Computed values

gas-phase dissociative ionization e⁻ + BEt3 → BEt2⁺ + C2H5 + 2 e⁻ by CCSD(T)//ωB97X-D3(BJ) (remark: not checked against measurements) => reaction threshold energy from thermochemistry at 0 K 10.19 eV
the gas-phase dissociative ionization e⁻ + tBu-dad → (CH3)3CNCH⁺ + (CH3)3CNCH + 2 e⁻, parent molecule: 1,4-di-tert-butyl-1,4-diazabutadiene by PBE0-D3(BJ)//ωB97X-D3(BJ) => reaction threshold energy from thermochemistry at 0 K 9.78 eV
capture of a free electron by vapor-phase Mo(C4H6)(CO)3 with dissociation to Mo(C4H6)(CO)2⁻ + CO, ligand: butadiene by PBE0-D3(BJ)//ωB97X-D3(BJ) (remark: not checked against measurements) => reaction threshold energy from thermochemistry at 0 K 0.57 eV
gas-phase dissociative electron attachment e⁻ + EtOH → OEt⁻ + H, parent molecule: ethanol by CCSD(T)//ωB97X-D3(BJ) (remark: not checked against measurements) => reaction threshold energy from thermochemistry at 0 K 2.77 eV
BH(NH3)⁺ + H + 2e⁻ channel in electron ionization of gaseous BH2(NH3) by r2SCAN-D4//ωB97X-D3(BJ) (remark: not checked against measurements) => reaction threshold energy from thermochemistry at 0 K 10.36 eV
gas-phase dissociative ionization e⁻ + GeH2(iBu) → GeH2 + iBu⁺ (rearranged) + 2 e⁻ by r2SCAN-D4//ωB97X-D3(BJ) (remark: not checked against measurements) => reaction threshold energy from thermochemistry at 0 K 8.55 eV
gas-phase ion-pair formation e⁻ + YCl2(NHMe) → YCl2⁻ + NHMe⁺ (rearranged) + e⁻ by PBE0-D3(BJ)//ωB97X-D3(BJ) (remark: not checked against measurements) => reaction threshold energy from thermochemistry at 0 K 8.62 eV
gas-phase dissociative ionization e⁻ + InMe(OH)2 → InMe(OH)⁺ + OH + 2 e⁻ by ωB97M-V//ωB97X-D3(BJ) (remark: not checked against measurements) => reaction threshold energy from thermochemistry at 0 K 10.40 eV
the gas-phase dissociative ionization e⁻ + IrBr(CO) → IrBr⁺ + CO + 2 e⁻ by ωB97M-V//ωB97X-D3(BJ) (remark: not checked against measurements) => reaction threshold energy from thermochemistry at 0 K 11.23 eV
gas-phase ion-pair process e⁻ + TaF3(OH) → TaF3⁺ + OH⁻ + e⁻ by B2GP-PLYP-D3(BJ)//ωB97X-D3(BJ) (remark: not checked against measurements) => reaction threshold energy from thermochemistry at 0 K 11.20 eV
electron-induced heterolytic cleavage RhOBr2 → RhBr2⁺ + O⁻ in the gas phase by r2SCAN-D4//ωB97X-D3(BJ) (remark: not checked against measurements; a ground state's spin is unsure) => reaction threshold energy from thermochemistry at 0 K 12.00 eV
the gas-phase ion-pair formation e⁻ + TeMe(NCO) → Te(NCO)⁻ + CH3⁺ + e⁻ by ωB97M-V//ωB97X-D3(BJ) (remark: not checked against measurements) => reaction threshold energy from thermochemistry at 0 K 9.51 eV
gas-phase dissociative ionization e⁻ + IrMeF2 → IrF2⁺ + CH3 + 2 e⁻ by ωB97M-V//ωB97X-D3(BJ) (remark: not checked against measurements) => reaction threshold energy from thermochemistry at 0 K 13.05 eV
gas-phase dissociative ionization e⁻ + SiH2MeCl → SiH2Me⁺ + Cl + 2 e⁻ by PBE0-D3(BJ)//ωB97X-D3(BJ) (remark: not checked against measurements) => reaction threshold energy from thermochemistry at 0 K 12.13 eV
gas-phase dissociative ionization e⁻ + MoO2Cl(NEtMe) → MoO2(NEtMe)⁺ + Cl + 2 e⁻ by r2SCAN-D4//ωB97X-D3(BJ) (remark: not checked against measurements) => reaction threshold energy from thermochemistry at 0 K 12.24 eV
reaction IrCl(CO)3(g) + e⁻ → IrCl(CO)2⁺(g) + CO(g) + 2e⁻ by B2GP-PLYP-D3(BJ)//ωB97X-D3(BJ) (remark: not checked against measurements) => reaction threshold energy from thermochemistry at 0 K 11.19 eV
dissociative electron attachment to gas-phase IrBr(CO)2 yielding Br⁻ and Ir(CO)2 by PBE0-D3(BJ)//ωB97X-D3(BJ) (remark: not checked against measurements) => reaction threshold energy from thermochemistry at 0 K 0.22 eV
GeCl3⁺ + F + 2e⁻ channel in electron ionization of gaseous GeFCl3 by r2SCAN-D4//ωB97X-D3(BJ) (remark: not checked against measurements) => reaction threshold energy from thermochemistry at 0 K 13.58 eV
Br⁺ fragment ion production via e⁻ + GaF2Br → GaF2 + Br⁺ + 2e⁻ in the gas phase by B2GP-PLYP-D3(BJ)//ωB97X-D3(BJ) (remark: not checked against measurements) => reaction threshold energy from thermochemistry at 0 K 15.23 eV
gas-phase dissociative electron attachment e⁻ + InHMeCl → InHCl⁻ + CH3 by ωB97M-V//ωB97X-D3(BJ) (remark: not checked against measurements) => reaction threshold energy from thermochemistry at 0 K 0.54 eV
gas-phase ion-pair formation e⁻ + GaMe2(OAc) → GaMe2⁺ + OAc⁻ + e⁻ by ωB97M-V//ωB97X-D3(BJ) (remark: not checked against measurements) => reaction threshold energy from thermochemistry at 0 K 7.73 eV
the gas-phase dissociative ionization e⁻ + Si(vinyl)F3 → SiF3⁺ + C2H3 + 2 e⁻ by B2GP-PLYP-D3(BJ)//ωB97X-D3(BJ) (remark: not checked against measurements) => reaction threshold energy from thermochemistry at 0 K 13.70 eV
the gas-phase ion-pair formation e⁻ + PtI → Pt⁺ + I⁻ + e⁻ by B2GP-PLYP-D3(BJ)//ωB97X-D3(BJ) (remark: not checked against measurements) => reaction threshold energy from thermochemistry at 0 K 8.55 eV
Br⁺ fragment ion production via e⁻ + SnBrI2 → SnI2 + Br⁺ + 2e⁻ in the gas phase by B2GP-PLYP-D3(BJ)//ωB97X-D3(BJ) (remark: not checked against measurements) => reaction threshold energy from thermochemistry at 0 K 13.23 eV